First-principles data

HISS gives Mg on Ga's site near the interface of amorphous HfO2 on amorphous InGa3Zn2O8 (2.9 Å into the amorphous InGa3Zn2O8 from interface 1) (remark: one site in one model; shallow levels aren't counted) a stable charge state at the a-InGa₃Zn₂O₈ VBM of 1 e and a most stable charge state when EF lies at the CBM of a-InGa₃Zn₂O₈ of -1 e.